DFT results

1T-NbS2 [P-3m1], sheet, 3 layers | PBE+D3(BJ) | electronic DOS in a window of about ±0.2 eV centered on the Fermi energy 0.570 states/eV per atom
eta-Sn4Au(001) surface [Ccce, No. 68], 13.1 Å thick layer | optB88-vdW (remark: doubtful) | electronic DOS in a window of about ±0.2 eV centered on the Fermi energy 0.528 states/eV per atom
PdTiSi2(010) surface [P2_1/m, No. 11], 5.3 Å thick layer | DFT-PBE | electronic DOS in a window of about ±0.2 eV centered on the Fermi energy 0.604 states/eV per atom
NiCoGeSi3, (11-20)-cut slab, ≈8 Å thick, Co → Pd substitution at the outermost Co sites | DFT-PBE | electronic DOS in a window of about ±0.2 eV centered on the Fermi energy 0.239 states/eV per atom